{"formula": "praseodymium copper silicide (PrCuSi)", "sg": "P6₃/mmc, No. 194", "xc": "r2SCAN meta-GGA", "states at the Fermi level [per eV per atom]": 0.44}